Computed values

| Compound | System | Theory | Remark | ΔE relative to P63mc [meV per atom] |
|---|---|---|---|---|
| 2H-SiC | initial structure: wurtzite | DFT-PBEsol | doubtful: it includes the strain energy of another functional's geometry | 4.16 |